Lu2CTe in R-3m, (10-14) surface
functional: DFT (r2SCAN)
remark: on (10−14), next to C and Lu
r²SCAN barrier height Eb for dissociative chemisorption of gaseous H2: 0.16 eV
energy barrier for H2 dissociation from the molecularly adsorbed state (r²SCAN): 0.33 eV
transition-state (TS) energy for H2 splitting at the r2SCAN level: 0.16 eV
r2SCAN energy of H2 fragments coadsorbed on neighboring sites: -0.83 eV

Zn7CdCu16Si7PoTe32 in P-42m
functional: r2SCAN with spin-orbit coupling
relative weight of the Rashba component in the r2SCAN conduction-band-edge spin texture: 0.00 %
uniaxial spin fraction at the CB edge (r2SCAN): 50 %
overall uniaxial spin fraction at the conduction band minimum in r²SCAN: 50 %
r2SCAN VBM valley splitting: 0.000 meV

Li24BeZn7P4 in P3m1, (0001) surface
functional: DFT (r2SCAN)
γ_surf: 0.59 J m⁻²

Hf15Sr16TeO48 in P1, compare: mixture
functional: RPBE
V_RPBE: 14.41 Å3/atom
RPBE enthalpy of formation ΔHf at 0 K: -3.045 eV atom⁻¹

Al2BiSb (aluminum bismuth antimonide) in I-42d
functional: r2SCAN+rVV10
mass per unit volume: 5.24 g/cm^3
formation energy with respect to competing phases: 14 meV atom⁻¹
cohesive energy: 3.31 eV atom⁻¹

Ni9SiB2 in Pnma
functional: DFT (r2SCAN)
elastic shear modulus: 72 GPa
E-modulus: 195 GPa

PbThO4 (lead thorium oxide) in P2/c, (11-1) facet
functional: r2SCAN+rVV10
E_vac − E_VBM (semilocal DFT): 6.93 eV
depth of the conduction band minimum below the vacuum level in semilocal DFT: 4.85 eV

Ga3Ba2TlTe2Se6 in P2/m
functional: DFT (r2SCAN)
bulk modulus: 26 GPa

Mn4Rh3Te4 (manganese rhodium telluride) in R3m
functional: DFT (r2SCAN)
mass per unit volume: 7.67 g/cm^3
formation energy with respect to competing phases: 49 meV atom⁻¹
cohesive energy: 3.94 eV atom⁻¹
total DOS at the Fermi energy: 0.34 per eV per atom

Heusler MnCo2Ge(110) slab
functional: DFT (r2SCAN)
r2SCAN energy change on adsorption of NH3 without dissociation: -0.76 eV

Sr-Pt-Bi compound Sr8PtBi5 in I-4, (112) facet
functional: r2SCAN+rVV10
γ_surf: 0.66 J m⁻²

Al2TeO6 in Pbcn
functional: DFT (r2SCAN)
elastic shear modulus: 144 GPa
E-modulus: 358 GPa